r2SCAN run on Zr3NbNi2N [Fd-3m, No. 227] finished: volume = 15 Å³/atom